Relaxed structures from a DFT study of interstitial In near the interface of amorphous Al2O3 on amorphous InGaZn4O7

They can include metastable forms and reference structures, such as a clean host or a free molecule. Learned potentials proposed many of the starting structures, and made any amorphous part.

A periodic cell (Al52Ga11In12O155Zn44, net moment 1 μB), relaxed in HSE06:
274
Lattice="11 0 0 0 11 0 0 0 25.5228" pbc="T T T"
Al 3.573 1.31 0.006
Zn 3.569 4.346 0.046
O 8.442 7.661 0.045
O 5.559 3.967 0.152
Zn 0.456 1.388 0.272
Zn 5.035 8.566 0.335
Al 10.693 4.567 0.404
Zn 2.286 6.939 0.352
Ga 6.549 0.482 0.526
O 7.085 9.748 0.529
In 7.488 5.73 0.648
In 10.419 7.886 0.731
O 3.175 8.829 0.745
O 3.021 5.581 1.418
O 5.972 7.215 1.412
Zn 8.568 2.3 1.474
O 3.926 1.876 1.647
O 6.804 1.379 2.09
O 10.324 1.811 2.117
O 7.718 3.998 2.076
In 7.697 8.411 2.104
O 10.866 4.564 2.192
O 0.999 7.557 2.183
In 5.681 3.238 2.287
Zn 4.439 6.533 2.422
O 8.667 6.56 2.39
O 9.749 9.157 2.407
Zn 2.438 8.955 2.619
Zn 10.626 10.939 2.556
Zn 1.44 5.661 2.651
Ga 3.053 1.003 3.041
O 1.662 10.722 2.996
Zn 0.365 2.849 3.326
O 4.865 4.906 3.342
In 8.989 4.844 3.607
O 3.843 7.973 3.634
O 7.081 9.674 3.594
Zn 10.568 7.805 3.705
O 4.403 0.044 3.83
Zn 6.282 0.743 3.9
O 2.219 2.47 3.851
O 5.549 2.592 4.38
Zn 5.365 8.982 4.443
O 2.017 5.5 4.516
O 10.187 0.109 4.608
In 3.464 3.873 4.742
Ga 8.576 10.123 4.685
O 10.197 3.401 4.831
Zn 5.789 5.767 4.84
O 10.014 6.284 4.955
O 0.973 8.444 4.963
Zn 1.02 10.413 4.99
Zn 2.657 7.357 5.116
O 7.616 5.066 5.26
O 7.635 0.52 5.418
O 6.401 7.441 5.517
O 9.065 8.579 5.497
Zn 4.207 0.466 5.738
In 0.416 4.867 5.797
Zn 9.446 1.676 5.874
Ga 8.175 6.881 5.851
O 4.71 4.709 6.122
O 2.34 0.198 6.182
In 6.46 3.271 6.216
O 5.154 9.802 6.176
O 1.888 3.601 6.688
In 10.755 7.995 6.692
O 3.289 7.782 6.887
O 5.306 1.52 7.01
Zn 1.535 1.687 7.029
Zn 6.595 10.927 6.99
O 8.177 2.477 7.179
Zn 5.342 8.2 7.238
O 0.603 6.195 7.46
Zn 2.701 9.617 7.476
O 10.701 1.491 7.552
O 8.823 7.069 7.66
O 0.739 9.419 7.715
Zn 4.714 5.174 8.004
O 6.274 4.086 8.238
Zn 2.358 6.835 8.273
Zn 9.717 2.9 8.529
Ga 2.006 3.859 8.548
O 5.654 6.815 8.532
O 6.772 9.712 8.473
Zn 4.233 1.214 8.597
Zn 0.034 10.905 8.685
Zn 7.016 2.414 8.84
O 2.561 2.141 8.937
Zn 7.328 5.673 8.865
O 3.836 10.327 8.914
Zn 10.308 5.749 8.984
O 3.148 5.144 9.149
In 8.345 8.581 9.149
O 8.821 4.531 9.337
O 0.425 4.02 9.442
O 9.508 10.186 9.744
O 5.697 1.438 9.94
O 2.443 7.724 9.931
O 8.602 2.091 10.096
Zn 5.717 10.29 10.123
O 1.179 0.007 10.296
O 10.499 7.142 10.305
O 7.572 7.137 10.41
Zn 5.549 7.328 10.398
In 2.859 9.646 10.686
Ga 8.581 0.428 10.867
In 2.159 1.723 11.013
Ga 8.451 3.717 11.112
Ga 1.132 7.284 11.104
Zn 3.494 5.139 11.227
O 4.785 8.887 11.251
Ga 5.427 2.494 11.408
O 6.63 3.915 11.359
Zn 0.434 4.416 11.404
Zn 10.8 10.004 11.424
O 7.182 10.453 11.409
O 3.735 3.216 11.573
Zn 9.015 6.98 11.727
O 3.507 0.341 11.82
O 9.624 4.955 11.855
O 4.971 6.175 11.937
O 1.73 5.781 12.089
O 1.216 8.843 12.068
O 9.804 0.451 12.22
O 0.745 2.679 12.197
O 9.419 8.664 12.674
Zn 6.48 5.317 12.778
O 8.464 2.659 12.902
Zn 4.73 7.872 12.972
Zn 7.762 9.597 13.03
O 5.643 1.64 13.142
Ga 10.193 2.008 13.159
Al 4.132 0.544 13.423
O 8.005 6.248 13.615
Zn 0.037 8.588 13.707
Zn 9.671 5.303 13.805
O 3.018 7.541 13.897
Zn 4.299 3.272 14.026
Al 2.021 6.076 14.041
Ga 7.118 2.434 14.118
O 6.341 8.332 14.099
Zn 1.579 2.685 14.163
O 3.2 1.663 14.302
O 6.177 4.074 14.332
O 2.718 4.431 14.256
O 0.241 6.676 14.261
O 4.227 9.991 14.336
O 10.522 3.746 14.407
O 0.19 1.274 14.467
O 7.212 10.636 14.618
O 1.244 9.643 14.865
Al 7.557 7.317 14.97
Al 2.86 8.932 14.95
Al 5.79 9.756 15.24
Al 0.365 0.009 15.582
O 7.794 1.884 15.772
O 9.007 7.828 15.863
Al 8.124 0.178 15.982
Al 5.884 4.766 16.044
O 4.34 5.678 16.01
O 1.846 6.016 16.023
O 9.711 10.422 15.969
Al 10.755 3.771 16.117
Al 2.976 4.411 16.15
Al 0.208 6.698 16.077
O 4.587 3.237 16.153
O 6.802 6.364 16.22
O 1.485 3.257 16.275
O 5.32 0.156 16.549
O 10.106 5.42 16.599
O 3.176 8.414 16.595
O 6.331 8.885 16.688
O 7.384 4.149 16.97
Al 9.718 8.96 16.965
O 0.885 0.537 17.096
Al 4.829 1.774 17.095
O 0.316 8.186 17.071
O 9.84 2.873 17.251
Al 3.467 6.48 17.378
Al 1.605 2 17.539
Al 7.951 2.535 17.517
Al 8.532 5.364 17.523
O 7.723 10.987 17.723
Al 6.393 7.44 17.771
Al 1.91 8.64 17.82
O 3.274 1.523 17.932
O 3.067 4.704 17.936
Al 6.064 10.226 17.953
O 6.159 2.316 18.2
O 4.984 6.565 18.42
O 7.74 6.57 18.555
O 2.379 7.173 18.611
O 9.475 9.424 18.668
O 2.199 10.015 18.837
O 1.08 2.926 18.942
O 8.773 1.884 19.082
Al 10.179 3.066 19.097
O 9.15 4.567 19.087
O 5.983 8.81 19.063
Al 8.921 0.125 19.219
Al 3.306 0.329 19.235
O 5.063 0.107 19.308
Al 2.502 4.167 19.485
Al 5.73 3.062 19.716
O 6.429 4.662 20.041
Al 5.162 5.897 20.036
O 3.938 3.072 20.1
O 1.114 5.263 20.075
Al 8.145 5.603 20.126
Al 9.985 8.493 20.056
O 0.707 8.388 20.156
O 10.653 0.23 20.276
Al 2.004 6.928 20.317
O 9.26 7.009 20.442
Al 1.17 10.128 20.404
Al 5.026 8.606 20.53
O 7.743 10.779 20.544
O 3.549 5.543 20.612
Al 6.076 0.301 20.821
O 2.429 0.404 20.776
O 10.492 3.007 20.942
O 3.303 8.296 20.946
O 5.904 2.026 21.144
O 5.838 7.116 21.143
Al 0.567 4.311 21.421
O 5.293 9.938 21.637
Al 10.715 1.411 21.668
O 9.542 9.182 21.661
Al 4.239 2.605 21.837
O 2.195 3.733 22.035
O 8.389 5.502 22.014
O 1.827 6.61 22.121
Al 8.987 7.229 22.166
Al 8.375 10.449 22.201
O 0.967 10.027 22.342
Al 3.276 5.306 22.483
Al 2.33 0.309 22.569
O 9.205 1.08 22.55
O 3.96 1.103 22.739
Al 2.972 8.031 22.712
O 4.715 4.064 22.781
O 1.051 1.611 22.898
O 7.595 7.984 22.895
O 6.828 0.253 22.99
O 10.805 4.742 22.978
Al 5.958 7.188 23.011
O 4.21 6.796 23.122
O 10.419 7.389 23.208
Al 10.651 9.168 23.236
O 7.538 3.376 23.379
Al 8.973 4.554 23.354
O 3.256 9.8 23.445
Al 5.034 10.534 23.353
Al 7.813 1.658 23.491
Al 0.833 6.303 23.651
Al 1.654 3.253 23.777
O 8.966 9.865 23.905
Al 6.03 4.232 23.96
O 2.283 5.082 24.074
O 6.558 5.884 24.133
O 5.735 8.82 24.082
O 1.956 7.818 24.197
Al 7.595 8.824 24.502
O 3.086 2.718 24.682
O 0.273 9.37 24.977
Al 2.119 9.55 24.953
O 5.002 0.354 25.062
O 9.09 4.686 25.135
O 7.927 1.434 25.23
O 0.526 3.223 25.192
Zn 9.658 10.989 25.339
O 2.152 0.289 25.421
O 0.33 6.149 25.436

A periodic cell (Al104Ga22In23O310Zn88, charge +3), relaxed in HSE06:
547
Lattice="11 11 0 -11 11 0 0 0 25.5228" pbc="T T T"
Zn 3.582 4.433 0
Al 3.612 12.328 0.021
Al -7.328 12.357 0.049
Zn 9.514 10.665 0.123
O -8.768 11.312 0.063
O -5.402 15.015 0.128
O -2.602 18.578 0.083
O -2.424 7.791 0.177
Zn 0.531 12.29 0.192
O 5.539 14.783 0.179
Zn 3.582 15.223 0.206
Zn 0.801 1.536 0.301
Al -0.309 4.617 0.35
Zn 5.041 8.547 0.344
Al -0.363 15.542 0.33
Zn 2.204 6.994 0.383
Zn -0.473 7.935 0.439
Zn -5.81 8.776 0.44
O 7.007 9.692 0.522
Ga -4.305 11.544 0.513
Ga 6.603 11.456 0.53
In -3.648 16.667 0.499
O -3.965 9.771 0.589
In -3.4 5.87 0.668
O -7.725 8.797 0.705
In -0.533 18.855 0.698
O 3.196 8.837 0.763
O 3.079 16.718 1.282
O 3.007 5.622 1.407
O -4.961 7.24 1.425
O 6.023 7.155 1.44
Zn -2.355 13.342 1.431
Zn 8.648 13.321 1.48
O -6.988 12.893 1.699
O 3.97 12.874 1.67
O -0.526 1.548 1.785
O -0.56 12.565 1.836
O -1.369 20.605 1.772
O -3.193 3.972 2.079
O -0.108 4.468 2.129
O 0.9 7.601 2.104
In 7.743 8.404 2.075
In -3.207 8.467 2.123
O -4.086 12.43 2.115
O 6.903 12.36 2.074
O -3.221 15.104 2.054
O -0.123 15.495 2.114
In -5.272 14.222 2.302
In 5.759 14.216 2.287
O 0.855 18.658 2.275
Zn 4.427 6.527 2.411
Zn -6.508 6.558 2.381
Zn 1.44 16.776 2.404
O -2.347 6.574 2.526
Zn 1.386 5.702 2.593
Zn -8.558 8.877 2.552
Zn 2.378 8.922 2.626
O -1.975 17.841 2.649
Zn 10.823 10.822 2.753
Zn -0.226 10.91 2.835
O -1.423 9.368 2.931
O -9.253 10.662 2.97
O 1.724 10.709 2.973
Ga -7.911 11.957 3.048
Ga 3.083 11.967 3.043
Zn 0.372 13.798 3.148
Zn 0.358 2.792 3.173
O 4.873 4.887 3.312
O 4.851 15.881 3.292
Zn -0.465 7.723 3.574
O -7.184 7.92 3.627
O 3.84 7.954 3.627
O -4.025 9.605 3.62
O 7.107 9.65 3.58
In -1.97 15.869 3.607
In -2.037 4.847 3.658
O 2.2 2.446 3.779
O -6.558 11.029 3.838
O 4.462 11.049 3.838
O 2.22 13.46 3.786
Zn -0.485 18.605 3.792
Zn -4.665 11.664 3.868
Zn 6.334 11.728 3.896
O 5.691 13.582 4.345
O 2.008 5.465 4.449
Zn 5.355 8.97 4.431
O -5.451 13.562 4.371
O 1.949 16.467 4.377
Zn -5.687 8.951 4.452
Ga -2.347 10.02 4.577
O 10.192 11.022 4.624
O -0.793 3.325 4.707
In 3.46 3.848 4.661
Ga 8.548 10.066 4.734
O -0.774 14.343 4.668
In 3.41 14.904 4.651
Zn -5.249 5.726 4.822
O -0.722 11.148 4.795
Zn -5.244 16.748 4.84
O 0.941 8.37 4.898
O -0.948 6.246 4.972
O 0.915 19.324 4.987
Zn 2.636 7.341 5.093
Zn 2.616 18.307 5.077
O -3.415 16.042 5.204
O -1.005 17.133 5.151
O -3.403 5.076 5.286
O -1.892 19.458 5.323
Zn -10.096 10.251 5.365
Zn 0.926 10.284 5.388
O -3.312 11.428 5.358
O 6.393 7.41 5.526
O 7.663 11.471 5.467
O -4.698 7.384 5.565
In 0.429 4.815 5.733
O -2.048 8.561 5.661
Zn 4.241 11.435 5.741
Zn -6.752 11.462 5.731
In 0.44 15.761 5.752
Zn -1.566 1.653 5.899
Ga -2.933 6.888 5.923
Zn -1.562 12.592 5.901
Ga -2.847 17.828 5.858
O 4.667 4.666 6.087
O 4.656 15.643 6.078
O -5.899 9.762 6.2
O 5.175 9.764 6.173
O -8.614 11.213 6.184
O 2.41 11.202 6.24
In -4.546 14.233 6.19
In 6.453 14.249 6.216
In -0.287 7.877 6.617
O 1.85 3.583 6.664
O 1.879 14.576 6.678
In -0.27 18.854 6.731
O 3.275 7.763 6.864
Zn -4.362 10.829 6.918
O 3.24 18.75 6.855
Zn 6.585 10.893 7.029
O -5.635 12.472 7.013
O 5.331 12.493 7.009
Zn 1.555 1.664 7.051
Zn 1.558 12.658 7.083
O -2.809 13.47 7.136
Zn 5.363 8.171 7.248
O 8.191 13.496 7.167
Zn -5.683 8.174 7.265
O 0.582 6.133 7.433
O 0.679 9.491 7.439
O 0.658 20.54 7.421
O -0.3 1.485 7.521
Zn -8.248 9.594 7.458
Zn 2.734 9.581 7.512
O 0.617 17.09 7.481
O -0.283 12.493 7.58
O -2.165 18.136 7.634
O -2.23 6.965 7.707
Zn 4.694 5.127 7.977
Zn 4.694 16.144 7.971
Zn 2.348 6.787 8.232
O -4.744 15.041 8.203
O 6.257 15.072 8.206
Zn 2.373 17.78 8.255
O -4.229 9.654 8.448
Ga 1.984 3.844 8.532
O -5.392 6.778 8.543
O 5.633 6.763 8.528
O 6.758 9.638 8.469
Zn -1.291 13.864 8.543
Ga 1.991 14.851 8.549
Zn -1.276 2.872 8.554
Zn -6.752 12.186 8.584
Zn 4.245 12.207 8.603
Zn 0.022 10.854 8.653
Zn 0.027 21.881 8.66
Zn -3.997 13.361 8.802
Zn -3.689 5.649 8.878
O -7.173 10.308 8.915
O 3.848 10.317 8.929
O -8.437 13.125 8.892
O 2.567 13.131 8.91
Zn 7.022 13.429 8.852
Zn -3.727 16.6 8.936
Zn -0.736 5.717 8.98
Zn -0.686 16.69 9.026
O 3.125 5.133 9.116
O 3.143 16.129 9.136
In -2.662 8.538 9.172
In 8.337 8.551 9.215
O -2.191 15.499 9.317
O 0.402 3.991 9.419
O -2.207 4.486 9.352
O 0.421 14.981 9.459
O -1.489 10.151 9.71
O 9.516 10.169 9.71
O 2.337 7.778 9.828
O 2.324 18.783 9.839
O -5.303 12.402 9.934
O 5.709 12.419 9.939
Zn -5.284 10.248 10.105
Zn 5.698 10.258 10.12
O -2.426 13.059 10.075
O 8.592 13.064 10.091
O -9.827 10.991 10.25
O 1.178 10.972 10.246
O -0.547 7.14 10.266
O -0.551 18.152 10.272
O -3.453 7.098 10.418
Zn -5.465 7.286 10.413
Zn 5.522 7.292 10.395
O -3.454 18.076 10.413
In -8.145 9.629 10.697
In 2.85 9.625 10.706
Ga -2.425 11.393 10.845
Ga 8.576 11.4 10.851
In -8.848 12.704 10.991
In 2.141 12.696 10.99
Ga -2.564 3.692 11.132
Ga 1.095 7.277 11.058
Ga -2.559 14.677 11.118
Ga 1.092 18.287 11.075
Zn 3.475 5.106 11.249
O 4.761 8.849 11.243
O -6.234 8.854 11.243
O -4.382 14.905 11.332
Zn 3.483 16.106 11.259
Zn 0.419 4.401 11.4
Zn -0.206 9.987 11.416
O -3.803 10.382 11.375
O 7.207 10.362 11.355
Ga -5.582 13.475 11.394
Ga 5.408 13.482 11.406
O 6.613 14.902 11.356
Zn 0.436 15.396 11.429
Zn -0.196 21.008 11.425
O -7.284 14.185 11.495
O 3.707 14.184 11.504
Zn -2.007 6.959 11.743
Zn -2.009 17.956 11.749
O -7.514 11.323 11.82
O 3.488 11.326 11.82
O -1.385 15.934 11.836
O -1.385 4.945 11.854
O 4.954 6.149 11.935
O 1.714 5.781 12.038
O -6.046 6.153 11.954
O 1.207 8.82 12.047
O 1.716 16.79 12.051
O 1.21 19.835 12.053
O 0.736 2.661 12.171
O -1.192 11.447 12.183
O 9.792 11.441 12.205
O 0.746 13.655 12.186
O -1.584 8.657 12.653
O -1.579 19.656 12.651
Zn -4.53 5.3 12.794
Zn -4.528 16.296 12.774
O -2.545 2.64 12.894
O -2.542 13.638 12.886
Zn 4.733 7.849 12.983
Zn -6.269 7.859 12.99
Zn -3.248 9.577 13.042
Zn 7.767 9.59 13.034
O -5.361 12.629 13.124
O 5.635 12.632 13.133
Ga -0.81 1.996 13.157
Ga -0.809 12.991 13.151
Al -6.873 11.53 13.421
Al 4.121 11.54 13.423
O -3.001 6.236 13.624
O -2.996 17.24 13.601
Zn 0.027 8.574 13.7
Zn 0.033 19.586 13.703
Zn -1.334 5.286 13.812
Zn -1.331 16.289 13.799
O 3.01 7.536 13.883
O 3.009 18.539 13.891
Al 2.011 6.076 14.043
Al 2.011 17.079 14.043
O -4.664 8.312 14.126
O 6.348 8.33 14.09
Ga -3.886 13.419 14.114
Ga 7.114 13.422 14.124
Zn -6.695 14.258 14.072
Zn 4.311 14.259 14.095
Zn 1.574 2.676 14.163
O 2.712 4.428 14.233
O 0.227 6.66 14.244
Zn 1.579 13.682 14.164
O 2.733 15.439 14.239
O 0.225 17.671 14.235
O -6.773 9.982 14.343
O 4.226 9.985 14.328
O -7.799 12.66 14.29
O 3.2 12.663 14.305
O -4.821 15.064 14.328
O 0.203 1.244 14.44
O -0.49 3.718 14.403
O 0.193 12.257 14.449
O -0.476 14.731 14.389
O 6.183 15.066 14.352
O -3.792 10.618 14.626
O 7.215 10.642 14.608
O 1.237 9.63 14.845
Al 2.854 8.926 14.942
O 1.239 20.625 14.869
Al -3.439 7.303 14.991
Al -8.142 8.92 14.96
Al -3.434 18.314 14.964
Al 5.791 9.76 15.23
Al -5.216 9.746 15.268
Al -10.635 11.001 15.581
Al 0.363 10.997 15.571
O -3.208 12.879 15.766
O 7.787 12.884 15.778
O -1.972 18.826 15.849
O -1.973 7.824 15.858
O 4.334 5.681 15.995
O 1.83 6.019 16.003
O -1.289 10.42 15.975
O 9.708 10.421 15.975
Al -2.879 11.172 15.989
Al 8.121 11.178 15.986
Al -5.118 15.769 16.046
O 4.351 16.697 16.037
O 1.819 17.008 15.996
Al -0.259 3.764 16.119
Al 2.959 4.424 16.144
Al 0.183 6.7 16.068
Al -0.249 14.774 16.105
Al 5.89 15.764 16.075
Al 0.185 17.705 16.058
O -6.415 14.239 16.155
O 4.586 14.251 16.177
Al 2.957 15.45 16.153
O -4.192 17.366 16.214
O 1.479 3.258 16.267
O -4.163 6.353 16.266
O 1.486 14.267 16.264
O 5.318 11.168 16.543
O -0.91 5.412 16.594
O -7.82 8.4 16.604
O 3.173 8.415 16.587
O -5.676 11.146 16.561
O -0.91 16.418 16.574
O -4.673 8.873 16.725
O 6.344 8.894 16.678
O -3.624 4.139 17.005
Al -1.281 8.959 16.976
O -3.62 15.149 16.97
Al -1.278 19.958 16.972
O 0.318 8.186 17.067
O -10.112 11.538 17.09
O 0.907 11.534 17.072
Al -6.167 12.77 17.096
Al 4.828 12.782 17.115
O 0.317 19.176 17.083
O -1.158 13.877 17.244
O -1.164 2.86 17.256
Al 3.468 6.496 17.368
Al 3.514 17.493 17.427
Al 1.604 2.002 17.536
Al -2.48 5.369 17.54
Al 1.603 13.003 17.522
Al -3.049 13.534 17.516
Al 7.95 13.525 17.535
Al -2.472 16.369 17.514
O -3.274 10.988 17.731
O 7.716 11.002 17.732
Al -4.587 7.442 17.826
Al 6.398 7.45 17.766
Al 1.905 8.649 17.816
Al 1.912 19.632 17.829
O 3.055 4.724 17.925
Al 6.058 10.231 17.938
O -7.724 12.528 17.927
O 3.061 15.73 17.943
Al -4.928 10.221 17.981
O 3.271 12.546 17.95
O -4.842 13.323 18.197
O 6.15 13.321 18.233
O 4.988 6.572 18.399
O -5.988 6.556 18.483
O -3.247 17.591 18.547
O -3.232 6.583 18.603
O 2.391 7.191 18.613
O 2.413 18.187 18.642
O -1.533 9.411 18.68
O -1.526 20.435 18.676
O -8.787 10.018 18.835
O 2.185 10.022 18.84
O 1.075 2.934 18.938
O 1.08 13.938 18.926
Al -0.819 3.062 19.101
O -1.848 4.558 19.101
O -5.006 8.807 19.12
O 5.976 8.825 19.057
O -2.22 12.891 19.08
O 8.778 12.881 19.102
Al -0.825 14.076 19.092
O -1.845 15.584 19.084
Al -2.071 11.128 19.229
Al 8.921 11.127 19.228
Al -7.68 11.332 19.224
Al 3.287 11.33 19.231
O -5.927 11.11 19.311
O 5.046 11.105 19.293
Al 2.482 4.185 19.47
Al 2.473 15.154 19.462
Al -5.282 14.094 19.697
Al 5.721 14.104 19.731
Al 5.146 5.924 20.022
O -4.582 15.692 20.037
O -4.567 4.691 20.097
O 1.103 5.285 20.062
Al -5.824 5.935 20.126
Al -1.025 8.479 20.074
O -7.08 14.103 20.082
O 3.927 14.132 20.133
O 1.141 16.277 20.093
Al -2.851 16.628 20.115
Al -1.002 19.517 20.067
Al -2.824 5.596 20.165
O 0.702 8.394 20.158
O 0.716 19.392 20.15
Al 1.986 6.954 20.312
O -0.336 11.24 20.266
O 10.684 11.225 20.288
Al 2.023 17.939 20.343
Al -9.799 10.125 20.398
Al 1.163 10.126 20.42
O -1.682 6.966 20.502
Al 5.012 8.654 20.528
O -1.731 18.034 20.455
O 3.535 5.571 20.61
Al -5.971 8.649 20.595
O -3.251 10.811 20.556
O 7.746 10.8 20.572
O 3.559 16.614 20.703
Al -4.906 11.338 20.823
Al 6.073 11.33 20.768
O -8.541 11.417 20.776
O 2.436 11.411 20.786
O -0.481 14.028 20.938
O -0.505 3.008 20.961
O 3.292 8.349 20.959
O -7.707 8.35 20.989
O 5.811 7.152 21.127
O 5.886 13.038 21.148
O -5.124 13.054 21.122
O -5.227 7.157 21.289
Al 0.537 4.353 21.41
Al 0.561 15.344 21.434
O 5.321 9.989 21.646
Al -0.257 1.41 21.667
O -1.505 9.171 21.652
O -5.712 10.005 21.668
Al -0.259 12.422 21.651
O -1.444 20.206 21.686
Al -6.768 13.606 21.803
Al 4.252 13.633 21.862
O 2.152 3.747 22.024
O -2.618 16.521 21.998
O -2.656 5.507 22.055
O 1.81 6.636 22.121
O 2.173 14.773 22.091
Al -1.991 7.269 22.216
Al 8.362 10.442 22.23
Al -2.591 10.497 22.215
O 1.8 17.659 22.167
Al -2.008 18.247 22.176
O -9.963 9.973 22.33
O 0.949 10.057 22.36
Al 3.248 5.332 22.463
O -1.759 12.131 22.52
Al 3.244 16.332 22.524
Al -8.63 11.311 22.559
Al 2.337 11.312 22.572
O 9.264 12.039 22.585
Al 2.949 8.064 22.718
Al -8.139 8.151 22.719
O 3.952 12.144 22.784
O -7.046 12.16 22.791
O -6.338 15.053 22.78
O 4.706 15.09 22.84
O 1.071 1.574 22.935
O 7.578 7.985 22.879
O 1.06 12.613 22.921
O -0.222 4.808 22.962
Al 5.92 7.206 22.969
O -4.151 11.323 23.009
O -0.218 15.787 22.98
O 4.179 6.813 23.114
O -3.373 7.889 23.06
O 6.871 11.263 23.095
Al -5.056 7.241 23.151
Al -0.338 20.226 23.25
O -6.887 6.902 23.342
O -0.574 7.485 23.28
O -3.465 14.358 23.34
Al -2.047 15.539 23.308
O -0.615 18.447 23.282
Al -2.03 4.563 23.361
Al -0.392 9.299 23.358
Al -5.903 10.585 23.388
Al 5.052 10.567 23.359
O 3.265 9.837 23.467
O -7.738 9.868 23.515
Al -3.089 12.651 23.545
O 7.57 14.317 23.508
Al 0.815 6.36 23.646
Al 7.933 12.608 23.585
Al 1.652 3.281 23.746
Al 0.78 17.335 23.696
Al 1.617 14.245 23.78
O -2.034 9.958 23.884
Al -4.977 15.201 23.88
O 8.954 9.824 23.959
Al 6.03 15.196 24.032
O -4.487 16.869 24.044
O 2.277 5.084 24.062
O 5.717 8.801 24.077
O -5.224 8.901 24.106
O 2.267 16.133 24.122
O 1.937 7.863 24.206
O 1.821 18.933 24.226
O -4.534 5.868 24.267
Al 7.57 8.766 24.495
Al -3.285 8.908 24.553
O -8.012 13.738 24.811
O 3.001 13.726 24.756
Al -8.853 9.587 25.026
Al 2.117 9.564 24.978
O 0.251 20.637 25.019
O 0.395 3.216 25.073
O -1.924 4.753 25.139
O 0.298 9.543 25.07
O -5.904 11.441 25.089
O 5.056 11.408 25.072
O 0.383 14.138 25.108
O -1.975 15.673 25.097
Zn 3.062 17.831 25.236
O 8.235 12.236 25.32
O -2.952 12.523 25.273
O 0.346 6.172 25.422
O 0.276 17.119 25.446
O 2.175 11.312 25.459
